DFT results

Calculations on H migration by the interstitial mechanism in RuSi (Pm-3m) (no tunneling) with PBEsol + harmonic transition-state theory on rescaled r2SCAN geometries and vibrations (remark: not checked against measurements; rough, as the barrier is comparable to kT; most of the impurity would be trapped at vacancies, so a measured diffusivity would be lower) yield a log10 of the diffusivity in m²/s (100 °C) of -8.4, a log10 of the diffusivity in m²/s (400 °C) of -7.7, a log10 of the diffusivity in m²/s (800 °C) of -7.3, an activation energy of diffusion (Arrhenius slope at 400 °C) of 0.12 eV and a log10 of the diffusion prefactor D0 in m²/s (400 °C) of -6.8. Calculations on the vapor-phase elimination of atomic O from Ru(O)H to give RuH with ωB97M-V//ωB97X-D3(BJ) (remark: not checked against measurements) yield a bond dissociation energy at 0 K of 4.71 eV. With r2SCAN-D4//ωB97X-D3(BJ), we obtain for the gas-phase ion-pair formation e⁻ + EtCOMe → CH3CHC(O)CH3⁺ (rearranged) + H⁻ + e⁻ (parent molecule: 2-butanone) (remark: not checked against measurements) a thermochemical threshold energy at 0 K of 9.98 eV. With PBEsol with a finer k-mesh on r2SCAN+rVV10 geometries, we obtain for the Mo/o-Hf0.5Zr0.5O2/Mo stack in short circuit ((001)-oriented Pca2_1 film, (110)-oriented metal) (8 cation planes thick, ordered alloy, at -1% biaxial strain, bcc Mo strained to fit the film, abrupt single-domain model, polarization counted from cubic fluorite) (remark: the same calculation in r2SCAN+rVV10 missed its lab check; includes any change in the interface's bonding) a change in the electron barrier on polarization switching (pointing away from the electrode minus toward it) of -0.02 eV. Calculations on the gas-phase ion-pair formation e⁻ + RuF3(NH2) → RuF2(NH2)⁺ + F⁻ + e⁻ with CCSD(T)//ωB97X-D3(BJ) (remark: not checked against measurements; a ground state's spin is unsure; spin-contaminated) yield a thermochemical threshold energy at 0 K of 9.02 eV. With r2SCAN-D4/SMD//B3LYP-D4 with 12 explicit outer waters, we obtain for the aqueous half-reaction [CeF4(H2O)4] + e⁻ ⇌ [CeF4(H2O)4]⁻ (remark: the method's mean absolute error on like measurements is 0.30 V; Ce's f orbital was held fixed, which can move it by several kJ/mol) a standard reduction potential vs SHE of 0.07 V. With r2SCAN+rVV10, we obtain for rutile TiO2 with 2 Al for Ti and 1 O vacancy in 16 formula units (lowest arrangement found, (110) film at -2% biaxial strain, space group Fmm2) (remark: not checked against measurements; the rutile cell can't hold a distortion that may lower it; for one orientation of the dopants) an effective coordination number of Ti of 5.5, a largest displacement of Ti from its ideal site of 0.42 Å and a largest displacement of O from its ideal site of 0.19 Å. With r2SCAN-D4/SMD//B3LYP-D4, we obtain for Ge-Si bond oxidation in an aqueous medium with HOCl as the oxidizing agent (SiGe represented by a Ge(SiH3)(OH)2-SiH3 cluster) (3 further explicit waters, etchant at 1 mol/L, an alternative to the lowest path found, multistep oxidation) (remark: this method missed its lab check; ωB97M-V's barriers for Ge and SiGe are far above those from measured etch rates) a Gibbs energy barrier at 25 °C (largest rise from the reactants or any minimum reached first) of 63.6 kJ/mol. Calculations on the ligand transfer Cl* + Al(CH3)3 → CH3* + AlCl(CH3)2, which hands CH3 to a top Hf atom (originally bonded to 4 O and 3 Cl) on chlorinated monoclinic HfO2(-111) surface at a Cl coverage of 9.2 nm⁻² (1.31 nm² cell) with r2SCAN+rVV10 (remark: this method missed its lab check on barriers; a lower path may exist; includes the strain of a crowded layer) yield an activation barrier (from the adsorbed state) of 1.30 eV, a transition-state energy (relative to the separated reactants) of 0.70 eV and an overall barrier (largest rise from any state to a later one, desorption included) of 1.30 eV. Calculations on the etch step (*Si)SiF3 + HCl(g) → *SiH + SiClF3(g) (HCl breaking the last Si-Si back bond; once the site has reacted with 2 F2) on F-terminated Si(111) (one F per surface Si atom) (1.15 nm² cell) with r2SCAN+rVV10 (remark: not checked against measurements; an adsorbed atom starts beneath the surface) yield an adsorption energy before reaction (negative if bound) of -0.12 eV and a reaction energy (from the separated reactants to the separated products, at the best site found) of -1.33 eV. Calculations on an O atom (bonded to 4 In and 1 Zn; to 3 In and 1 Zn without the defect; 2.90 Å from the defect) at an O vacancy holding one H (charge -1; as H on metal; the missing O was bonded to 3 In and 1 Zn; nearest metals Zn at 1.8 Å, In at 1.8 Å, In at 2.2 Å, Zn at 2.9 Å and In at 3.2 Å) in amorphous In-Zn oxide (In:Zn = 2:1) with LAK on r2SCAN geometries (remark: such values missed their lab check; a learned potential made the glass; it may ionize in a larger cell; metals trap two of the electrons, and in HSE06 such forms are almost never as stable as charge +1) yield a quadrupole coupling C_Q of ¹⁷O of -1.85 MHz. With rev-vdW-DF2, we obtain for the band of the symmetric C-H stretch of CH3 bonded to C (one mode per cell) at the reacting site after the step O-H* + Si(nPr)Cl3 → O-Si(nPr)Cl2* + HCl on amorphous SiO2 slab bearing 4.1 OH per square nanometer of surface (1.5 nm² cell) (remark: not checked against measurements; one small patch, and a learned potential made the glass; the product may have lower forms) an infrared intensity (per cell, field normal to the surface) of 3.9 km/mol.